Calculated properties

PBEsol on rescaled r²SCAN geometries run on tetragonal Al3Hf (space group I4/mmm, tetragonal), free-standing (112) nanofilm (thickness 1.17 nm), D022-type, 5 atomic planes (remark: this method missed its lab check on elements' work functions) finished: workfunction ϕ = 4.08 eV
r²SCAN on r²SCAN+rVV10 geometries run on hydroxylated hexagonal La2O3(0001), with 10.0 OH per nm², surface O atom (bonded to O and 3 La; 2.6 Å below the adsorbate-free surface's top heavy atom) beside reacted Cl2 (split into 2 × Cl (on La)), coverage 0.83 per nm² (remark: one of several forms of this termination; the surface is metastable, as it has a lower form; other products may be lower) finished: Bader charge on O in the ground state = -0.73 e
HSE06 on r²SCAN geometries run on non-crystalline Ga-Zn oxide of metal composition Ga:Zn = 1:1, O atom (bonded to 1 Ga and 3 Zn at 1.88 to 2.16 Å), defect-free, melt-quenched sample 7 (remark: such values missed their lab check; a learned potential made the glass) finished: ¹⁷O QCC (C_Q) = -1.96 MHz
HSE06 on r²SCAN+rVV10 geometries run on α-PbO2-type (TiO2)_16 cell with Gd occupying 1 and Ta occupying 1 of the Ti positions, lowest-energy configuration found, zero stress (remark: the same calculation in r2SCAN+rVV10 missed its lab check; the rutile cell can't hold a distortion that may lower it; the α-PbO2-type cell is partly reconstructed; the frozen 4f shell biases this method; these methods wrongly put other TiO2 phases below rutile; the α-PbO2-type cell's phonons weren't tested) finished: energy relative to rutile = -39.2 meV per formula unit
transition-state theory on rev-vdW-DF2//r²SCAN+rVV10 run on hydroxylated bixbyite In2O3(111) surface with a bridging OH density of 3.4 nm⁻², reaction O-SnI3* + H2O → O-SnI2(OH)* + HI (co-reactant's ligand exchange; following O-H* + SnI4 → O-SnI3* + HI; the grafted Sn is bonded to one O and one OH of the surface), A = 1.78 nm² per surface cell (remark: r2SCAN+rVV10 missed its lab check on barriers; a higher saddle may lie on the way; a lower path may exist; the barrier may be largely the molecule's release from another site; the products lie above the transition state) finished: common logarithm of the rate constant in s⁻¹ for the adsorbed reactant to cross the barrier at 400 °C = 3.2
r²SCAN + defect scattering theory run on Ni2Al3 (space group P-3m1), interstitial O, having pushed one Ni off its site (remark: not checked against measurements; less reliable, as a host atom has left its site) finished: average residual resistivity per at.% over crystal directions, dilute limit = 30.4 μΩ cm per at.%, specific residual resistivity along the a axis (dilute limit) = 25.9 μΩ cm per at.%, c-axis residual resistivity per atomic percent in the dilute limit = 39.5 μΩ cm per at.%
rev-vdW-DF2 run on uncoated wurtzite-phase ZnO (10-10), ordered monolayer of the amine C8H19N (R-NH2 → RNH2*, R = octyl), coverage 4.47 molecules nm⁻², 3 per surface cell (remark: this kind of calculation missed its lab check) finished: adlayer thickness from the outermost atom of the uncoated surface to that of the adsorbates, disregarding hydrogen = 9.2 Å
LAK on r²SCAN geometries run on amorphous In-Zn oxide (In:Zn = 1:5), O atom (bonded to 4 Zn; 3.22 Å from the defect) at interstitial H (charge +1; as a hydroxyl; nearest metals In at 2.5 Å, Zn at 2.5 Å, Zn at 2.6 Å, Zn at 2.8 Å and Zn at 2.8 Å) (remark: such values missed their lab check; a learned potential made the glass; includes a lasting rearrangement of the glass) finished: ¹⁷O QCC (C_Q) = -0.98 MHz
RPBE//rev-vdW-DF2 run on the reaction CH3OH* → CH2OH* + H* on Ir(211) precovered with 1.6 acac per nm², 1.82 nm² cell, acac: acetylacetonate (remark: the layer has a lower arrangement that the search missed; the layer rearranges into a higher form than its reference, and a lower one may exist; the search may have missed a lower arrangement of the layer; the clean surface's cell may differ in width) finished: E_TS(covered) − E_TS(clean), both relative to the gas phase = -0.15 eV
PBEsol ΔSCF on r²SCAN+rVV10 geometries run on OH-terminated amorphous Al2O3 (7.2 OH nm⁻²), N atom (in C12H33N4Zr; bonded to H, 2 C and Zr; donating an H bond to O) of reacted Zr(NEtMe)4 (turned into C12H33N4Zr (with H from the slab, on O)), θ = 0.45 nm⁻² (remark: its lab check passed, but had no case like this; one small patch, and a learned potential made the glass; the surface is metastable, as it has a lower form; other products may be lower) finished: E_B(N 1s) (adsorbate-free surface E_vac = 0, calibrated to one experimental line) = 404.65 eV
DFT (r2SCAN) run on niobium at the coincidence-lattice interface of copper (111) with the titanium-terminated (111) face of TiN, one impurity atom per 0.66 nm², near-coincidence match of 4:3 surface cells, in-plane rotation 30°, misfit accommodated by straining TiN -2.4% and -2.4% (remark: not checked against measurements; an idealized interface, with no sites tried inside the TiN) finished: E_seg,min (from a bulk Cu substitutional site, negative if bound) = -0.63 eV
PBEsol on HSE06 geometries run on zinc blende GaAs, vacancy-Se pair (V(Ga)–Se(As)), charge 0, spin 1, about Cs symmetry, nucleus: As with 3 Ga at 2.44 to 2.47 Å, 3.63 Å from the atom with the most spin (remark: the ground state is unsure) finished: ⁷⁵As nuclear quadrupole coupling constant = 25.3 MHz, net unpaired spin inside the atomic Voronoi polyhedron = 0.133 electrons
G0W0@ωB97X-D3(BJ)//ωB97X-D3(BJ) run on gaseous BMe, name: methylboron finished: electron binding energy of occupied level 1, numbered downward from the highest with degenerate levels taken together = 8.9 eV, electron binding energy of occupied level 2, numbered downward from the highest with degenerate levels taken together = 15.4 eV, electron binding energy of occupied level 3, numbered downward from the highest with degenerate levels taken together = 15.5 eV
DFT (r2SCAN) run on non-crystalline In-Ga oxide of metal composition In:Ga = 3:1, In atom (bonded to 5 O; 3.56 Å from the defect) at an O vacancy holding one H (charge +1; as H on metal; the missing O was bonded to 4 In; nearest metals In at 2.2 Å, In at 2.3 Å, In at 2.3 Å, In at 2.4 Å and In at 3.6 Å) (remark: such values missed their lab check, which had only other elements; a learned potential made the glass) finished: C_Q(¹¹⁵In) = -393 MHz, EFG asymmetry parameter η = 0.43
PBEsol on HSE06 geometries run on beta-Si3N4, Os substitutional on Si, charge +1, spin 1/2, about Cs symmetry, nucleus: Si with 4 N at 1.71 to 1.73 Å, 3.02 Å from the atom with the most spin, mean of 2 alike (remark: the isotropic part lacks core polarization) finished: Fermi-contact hyperfine coupling a for silicon-29 = 2.67 MHz, ²⁹Si anisotropic hyperfine parameter b (with A∥ = a + 2b) = -0.75 MHz
DLPNO-CCSD(T)/CBS//B3LYP-D4 plus ωB97M-V/SMD solvation run on wet-etch reaction in which aqueous F⁻ breaks the Si-Si bond of silicon modeled as a Si(SiH3)F2-SiH3 cluster, extra explicit waters: 2, etchant: 1 M, mechanism: associative (remark: this method missed its lab check) finished: Gibbs free energy of the product complex relative to the separated reactants at 25 °C = -137.9 kJ mol⁻¹